{"compound": "PbSb₂O₆", "space_group": "R-3m, rhombohedral", "method": "MACE-MPA-0 (machine-learned potential)", "heat of formation [eV/atom]": -1.54}
{"compound": "NiCoFe₆", "space_group": "P4/mmm, tetragonal", "method": "DFT-LDA", "remark": "doubtful: it includes the strain energy of another functional's geometry", "heat of formation [eV/atom]": 0.05}
{"compound": "FePd", "space_group": "R-3m, rhombohedral", "method": "DFT (PBEsol)", "remark": "not the ground state", "heat of formation [eV/atom]": 0.09}
{"compound": "Ti2CrS2Se4", "space_group": "P3m1", "method": "DFT (PBE)", "remark": "doubtful: it includes the strain energy of another functional's geometry", "heat of formation [eV/atom]": -0.99}
{"compound": "CuScAsCl", "space_group": "R3m", "method": "PBE+D3(BJ)", "heat of formation [eV/atom]": -0.67}
{"compound": "BaLaMnO4", "space_group": "Aem2", "method": "PBE+U", "heat of formation [eV/atom]": -2.99}
{"compound": "ordered Mg₀.₂₅Zn₀.₇₅S", "space_group": "Pm, monoclinic", "method": "MACE-MPA-0 (machine-learned potential)", "heat of formation [eV/atom]": -0.96}
{"compound": "PbLi2Sn", "space_group": "Fm-3m", "method": "DFT (PBE)", "heat of formation [eV/atom]": -0.30}
{"compound": "PdRu3Ge2Si2", "space_group": "Pm", "method": "DFT (PBEsol)", "heat of formation [eV/atom]": -0.50}
{"compound": "CuPbK₂I₆", "space_group": "Fm-3m, cubic", "method": "r2SCAN meta-GGA", "heat of formation [eV/atom]": -1.00}
{"compound": "Si₄Ge₂CSn", "space_group": "P3m1, trigonal", "system": "ordered P3m1 structure with 27% unlike-atom pairs", "method": "PET-MAD-S 1.6 (machine-learned potential)", "heat of formation [eV/atom]": 0.31}
{"compound": "LaPtNiSi2", "space_group": "I4mm", "method": "revPBE", "heat of formation [eV/atom]": -0.82}
{"compound": "ScB2N3", "space_group": "P63/mmc", "method": "rev-vdW-DF2", "heat of formation [eV/atom]": 0.24}
{"compound": "ZrTaCN", "space_group": "R3m, rhombohedral", "method": "DFT (PBEsol)", "heat of formation [eV/atom]": -1.24}
{"compound": "BiPb₂ScO₆", "space_group": "Imm2, orthorhombic", "method": "MACE-MPA-0+D3(BJ) (machine-learned potential)", "heat of formation [eV/atom]": -1.84}
{"compound": "Nb₂HfN₃", "space_group": "C2/m, monoclinic", "method": "DFT (PBEsol)", "heat of formation [eV/atom]": -1.49}
{"compound": "SnHfTe₄", "system": "two-dimensional crystal", "method": "PET-OMAD-S (machine-learned potential)", "heat of formation [eV/atom]": -0.41}
{"compound": "WMoGe2Si2", "space_group": "P4/mmm", "method": "DFT-LDA", "remark": "doubtful: it includes the strain energy of another functional's geometry", "heat of formation [eV/atom]": -0.28}
{"compound": "Co₂MoTiSi₂", "space_group": "Pmn2₁, orthorhombic", "method": "r2SCAN+rVV10", "heat of formation [eV/atom]": -0.65}
{"compound": "ordered SrZr₀.₅Ti₀.₅O₃", "space_group": "Fm-3m, cubic", "method": "revPBE", "remark": "doubtful: it includes the strain energy of another functional's geometry", "heat of formation [eV/atom]": -3.02}
{"compound": "TiTaSi₂", "space_group": "Cmmm, orthorhombic", "method": "r2SCAN+rVV10", "remark": "doubtful: it includes the strain energy of another functional's geometry", "heat of formation [eV/atom]": -0.38}
{"compound": "CuAgLiTe₂", "space_group": "C2/m, monoclinic", "method": "DFT (PBEsol)", "heat of formation [eV/atom]": -0.07}
{"compound": "VHfSi₂", "space_group": "Pmmm, orthorhombic", "method": "r2SCAN meta-GGA", "heat of formation [eV/atom]": -0.31}
{"compound": "SbB₂As₃", "space_group": "P-3m1, trigonal", "method": "DFT-LDA", "remark": "doubtful: it includes the strain energy of another functional's geometry", "heat of formation [eV/atom]": 0.24}
{"compound": "MoAl2", "space_group": "I41/amd", "method": "DFT (PBEsol)", "remark": "doubtful: it includes the strain energy of another functional's geometry", "heat of formation [eV/atom]": -0.13}
{"compound": "InSc₃YN₅", "space_group": "R3m, rhombohedral", "method": "PET-OMat-S (machine-learned potential)", "heat of formation [eV/atom]": -1.45}
{"compound": "In₆SbAs₅", "space_group": "P3m1, trigonal", "method": "PBE+D3(BJ)", "remark": "doubtful: it includes the strain energy of another functional's geometry", "heat of formation [eV/atom]": -0.14}
{"compound": "ErFe10Ge2", "space_group": "P4/nmm", "method": "DFT (PBE)", "heat of formation [eV/atom]": -0.14}
{"compound": "Co₄MoZr", "space_group": "F-43m, cubic", "method": "PBE+rVV10L", "remark": "doubtful: it includes the strain energy of another functional's geometry", "heat of formation [eV/atom]": -0.09}
{"compound": "Bi₂SbNi₃O₉", "space_group": "C2/m, monoclinic", "method": "PBE+U", "heat of formation [eV/atom]": -1.36}
{"compound": "GeSb₂Se₂Te₂", "space_group": "R3m, rhombohedral", "method": "DFT-LDA", "remark": "doubtful: it includes the strain energy of another functional's geometry", "heat of formation [eV/atom]": -0.12}
{"compound": "ordered InP₀.₄As₀.₆", "space_group": "R3m, rhombohedral", "method": "DFT (PBEsol)", "heat of formation [eV/atom]": -0.19}